BaCu$_2$Ga$_2$ in P4/nmm, No. 129 by PBEsol+U -> density of electronic states g(E) within roughly 0.2 eV on either side of the Fermi level 0.636 states/eV per atom
Ag$_2$SnSiTe$_4$ in P1, No. 1 by PBEsol -> average volume per atom 29.9 Å³ per atom